crystal; case; theory; remark; result
CH₃* on Al₃Ti(110) (Al-terminated) with 12.1 C per nm² pre-adsorbed; lateral cell area: 1.4 nm²; rev-vdW-DF2; "the surface itself rearranges; the layer rearranges into a lower form than its reference; the search may have missed a lower arrangement of the layer; may include a further rebuilding of the surface"; "work function change on adsorption -0.29 eV; highest harmonic wavenumber of the adsorbate 3009 cm-1"
Cu(Me-amd) adsorbed on Al-terminated θ-CuAl2(001) precovered with 21.9 Cu per nm²; 1.46 nm² cell, Me-amd: N,N'-dimethylacetamidinate; rev-vdW-DF2; "the surface itself rearranges; the layer rearranges into a lower form than its reference; an adsorbed state may be short-lived; the layer has a lower arrangement that the search missed; the layer is metastable"; "work function change on adsorption -0.87 eV; highest harmonic wavenumber of the adsorbate 3061 cm-1"
CCTBA/clean Cu(111); molecular adsorption, coverage 0.67 nm⁻²; r2SCAN+rVV10; partly dissociated, with a bond stretched by over 18%; work function change on adsorption 0.03 eV